Within LAK + Landauer transport, Mo at the Σ7 (321)[-111] symmetric tilt grain boundary in fcc Ir (substituting for Ir, 1.21 solute atoms per nm²) (remark: the same calculation in r2SCAN missed its lab check on pure metals' clean boundaries; the solute hardly binds there; the solute's site lies off the boundary plane; may not be converged) is found to have an excess specific resistance relative to the clean boundary of 0.072 fΩ m², a resistance–area product (RA) of 0.888 fΩ m², a mean electron reflectivity of 63.6 % and an area-normalized Landauer conductance of 0.7165 ×10¹⁵ S/m².
the Zn-doped Σ3 (111)[1-10] coherent twin grain boundary of fcc Rh (substituting for Rh, 3.2 solute atoms per nm²) was studied in LAK + Landauer transport (remark: the same calculation in r2SCAN missed its lab check on pure metals' clean boundaries; may not be converged), where its excess specific resistance relative to the clean boundary equals 0.185 fΩ m², its resistance–area product (RA) equals 0.252 fΩ m², its mean electron reflectivity equals 36.1 % and its area-normalized Landauer conductance equals 1.430 ×10¹⁵ S/m².
Si in the core of the Σ13 (510)[001] STGB in FCC Cu (substituting for Cu, 1.02 solute atoms per nm²) was studied in LAK + Landauer transport (remark: the same calculation in r2SCAN missed its lab check on pure metals' clean boundaries; may not be converged), where its excess specific resistance relative to the clean boundary equals 0.055 fΩ m², its resistance–area product (RA) equals 0.170 fΩ m², its mean electron reflectivity equals 16.1 % and its area-normalized Landauer conductance equals 0.9449 ×10¹⁵ S/m².
Within r²SCAN + Landauer transport, molybdenum on the Ru sublattice at the Σ3 (111)[1-10] symmetric tilt grain boundary in RuAl with the CsCl structure (3.24 solute atoms per nm²) (remark: this method missed its lab check on pure metals' clean boundaries; may not be converged) is found to have an excess specific resistance relative to the clean boundary of 0.77 fΩ m², a resistance–area product (RA) of 2.28 fΩ m², a mean electron reflectivity of 75.9 % and an area-normalized Landauer conductance of 0.3337 ×10¹⁵ S/m².
Within PBEsol+SOC + Landauer transport, Cl at the Σ5 (310)[001] symmetric tilt grain boundary in bcc W (substituting for W, 1.26 solute atoms per nm²) (remark: the same calculation in r2SCAN missed its lab check on pure metals' clean boundaries; may not be converged) is found to have an excess specific resistance relative to the clean boundary of 0.27 fΩ m², a resistance–area product (RA) of 1.51 fΩ m², a mean electron reflectivity of 54.8 % and an area-normalized Landauer conductance of 0.3641 ×10¹⁵ S/m².
Within r²SCAN + Landauer transport, Mn occupying Ni sites at a symmetric tilt boundary in CsCl-type NiAl (Σ = 5, boundary plane (210), tilt axis [001]) (1.36 solute atoms per nm²) (remark: this method missed its lab check on pure metals' clean boundaries; what a magnetic solute adds depends strongly on the functional; may not be converged) is found to have an excess specific resistance relative to the clean boundary of 0.138 fΩ m², a resistance–area product (RA) of 0.955 fΩ m², a mean electron reflectivity of 49.3 % and an area-normalized Landauer conductance of 0.5160 ×10¹⁵ S/m².
interstitial O at the Σ3 (112)[1-10] symmetric tilt grain boundary in L12 Al3Sc (1.22 solute atoms per nm²) was studied in LAK + Landauer transport (remark: the same calculation in r2SCAN missed its lab check on pure metals' clean boundaries; may not be converged), where its excess specific resistance relative to the clean boundary equals -0.010 fΩ m², its resistance–area product (RA) equals 1.76 fΩ m², its mean electron reflectivity equals 49.7 % and its area-normalized Landauer conductance equals 0.2822 ×10¹⁵ S/m².
Within PBEsol + Landauer transport, the Cu-doped Σ3 (111)[1-10] coherent twin grain boundary of fcc Al (substituting for Al, 1.21 solute atoms per nm²) (remark: the same calculation in r2SCAN missed its lab check on pure metals' clean boundaries; the solute hardly binds there; the solute's site lies off the boundary plane; the functionals differ widely on the added resistance; may not be converged) is found to have an excess specific resistance relative to the clean boundary of -0.005 fΩ m², a resistance–area product (RA) of 0.126 fΩ m², a mean electron reflectivity of 15.7 % and an area-normalized Landauer conductance of 1.241 ×10¹⁵ S/m².
Within r²SCAN + Landauer transport, the MnP-type NiSi (011) twin boundary with Co in place of Ni (3.01 solute atoms per nm²) (remark: this method missed its lab check on pure metals' clean boundaries; the solute hardly binds there; the solute's site lies off the boundary plane; may not be converged) is found to have an excess specific resistance relative to the clean boundary of 1.15 fΩ m², a resistance–area product (RA) of 2.99 fΩ m², a mean electron reflectivity of 62.7 % and an area-normalized Landauer conductance of 0.2099 ×10¹⁵ S/m².
Sc at the Σ7(321)[-111] symmetric tilt GB in bcc Mo (substituting for Mo, 2.69 solute atoms per nm²) was studied in PBEsol + Landauer transport (remark: the same calculation in r2SCAN missed its lab check on pure metals' clean boundaries; the solute changed the boundary's structure; may not be converged), where its excess specific resistance relative to the clean boundary equals 0.15 fΩ m², its resistance–area product (RA) equals 0.888 fΩ m², its mean electron reflectivity equals 52.2 % and its area-normalized Landauer conductance equals 0.5882 ×10¹⁵ S/m².
θ-CuAl<sub>2</sub> (112)[1-10] STGB containing Ag substituted for Cu (1.21 solute atoms per nm²) was studied in r²SCAN + Landauer transport (remark: this method missed its lab check on pure metals' clean boundaries; may include another fault beside the boundary; a lower structure may exist; may not be converged), where its excess specific resistance relative to the clean boundary equals 0.008 fΩ m², its resistance–area product (RA) equals 0.596 fΩ m², its mean electron reflectivity equals 37.2 % and its area-normalized Landauer conductance equals 0.6242 ×10¹⁵ S/m².
Al substitutionals on Ti sites at the (131) TB in C54 TiSi<sub>2</sub> (2.74 solute atoms per nm², with a the shortest axis and c the longest) was studied in LAK + Landauer transport (remark: the same calculation in r2SCAN missed its lab check on pure metals' clean boundaries; may not be converged), where its excess specific resistance relative to the clean boundary equals 0.080 fΩ m², its resistance–area product (RA) equals 1.99 fΩ m², its mean electron reflectivity equals 55.5 % and its area-normalized Landauer conductance equals 0.2793 ×10¹⁵ S/m².
Ru substituting for Si at the Σ9 (221)[1-10] symmetric tilt grain boundary in fluorite CoSi2 (2.36 solute atoms per nm²) was studied in PBEsol + Landauer transport (remark: the same calculation in r2SCAN missed its lab check on pure metals' clean boundaries; may not be converged), where its excess specific resistance relative to the clean boundary equals 0.7 fΩ m², its resistance–area product (RA) equals 2.60 fΩ m², its mean electron reflectivity equals 68.0 % and its area-normalized Landauer conductance equals 0.2619 ×10¹⁵ S/m².
the C11b MoSi<sub>2</sub> (112)[1-10] symmetric tilt GB with Ru on Mo sites (1.22 solute atoms per nm²) was studied in r²SCAN + Landauer transport (remark: this method missed its lab check on pure metals' clean boundaries; the functionals differ widely on the added resistance; may not be converged; sensitive to the cell, as the crystal has few channels), where its excess specific resistance relative to the clean boundary equals 2.4 fΩ m², its resistance–area product (RA) equals 17.3 fΩ m², its mean electron reflectivity equals 69.2 % and its area-normalized Landauer conductance equals 0.04006 ×10¹⁵ S/m².
F at the (11-24)[1-100] symmetric tilt grain boundary in hcp Ru (substituting for Ru, 1.55 solute atoms per nm²) was studied in LAK + Landauer transport (remark: the same calculation in r2SCAN missed its lab check on pure metals' clean boundaries; may not be converged), where its excess specific resistance relative to the clean boundary equals 0.037 fΩ m², its resistance–area product (RA) equals 0.786 fΩ m², its mean electron reflectivity equals 58.2 % and its area-normalized Landauer conductance equals 0.7403 ×10¹⁵ S/m².